formula; system; theory; remark; log10(k1/s⁻¹), forward step, T = 200 °C; log10(k1/s⁻¹), forward step, T = 300 °C; log10(k1/s⁻¹), forward step, T = 400 °C
reaction Ru(acac)3* → Ru(CH3C(O)CHC(CH2)O)(acac)2* + H* on Ru(0001) precovered with 3.8 NH per nm²; 1.59 nm² cell, acac: acetylacetonate; harmonic transition-state theory on r2SCAN+rVV10//rev-vdW-DF2; "the same calculation in rev-vdW-DF2 missed its lab check on clean surfaces' barriers; may be too fast, as any rise to the separated fragments isn't counted"; 13.0; 13.1; 13.1